{"formula": "Fe₄GaGeMn₂", "sg": "Amm2", "xc": "SevenNet-0 (machine-learned potential)", "bulk modulus [GPa]": 93}
{"formula": "lead mercury telluride Pb₅HgTe₆", "sg": "C2/m", "case": "(010) facet, film thickness 20.3 Å", "xc": "HISS", "calculated bandgap energy [eV]": 0.61}